Simulation summary

zirconium carbide Zr$_4$C$_3$ [R$\bar{3}$m, #166] by PBE+D3(BJ) -> density of states within about 0.2 eV of the Fermi level 0.430 states/eV per atom
ordered ReSe1.5Te0.5 [P3m1, #156] by PBE+D3(BJ) -> density of states within about 0.2 eV of the Fermi level 0.797 states/eV per atom, spin polarisation near the Fermi level 15.92 %, largest spin moment on one atom 0.274 μB
intermetallic YGa$_3$ [Pm$\bar{3}$m, #221], with the lattice vectors of YAl$_3$ by r2SCAN -> density of states within about 0.2 eV of the Fermi level 0.380 states/eV per atom, mean Fermi velocity 8.036 10⁵ m/s, shear modulus (Hill average) 42.76 GPa, Young's modulus (Hill average) 107.5 GPa, elastic constant C11 132.8 GPa, elastic constant C12 44.49 GPa
Ti4HfCN4 [R3m], +2% uniaxial strain along [11-20] by PBE -> density of states within about 0.2 eV of the Fermi level 0.390 states/eV per atom, energy relative to the unstrained cell 5.117 meV/atom, uniaxial stress, positive in tension 8.126 GPa
zirconium tantalum silicide ZrTa$_3$Si$_4$ [Pm, #6], P = 2 GPa by LDA -> density of states within about 0.2 eV of the Fermi level 0.500 states/eV per atom
lead zinc telluride PbZnTe$_2$ [R$\bar{3}$m, #166], P = 4 GPa by SCAN -> density of states within about 0.2 eV of the Fermi level 0.189 states/eV per atom, mean Fermi velocity 6.543 10⁵ m/s
Hf2CS2 [I4/mmm] by r2SCAN (remark: doubtful) -> density of states within about 0.2 eV of the Fermi level 0.048 states/eV per atom
WC-type MoC by PBEsol -> density of states within about 0.2 eV of the Fermi level 0.217 states/eV per atom, mean Fermi velocity 5.554 10⁵ m/s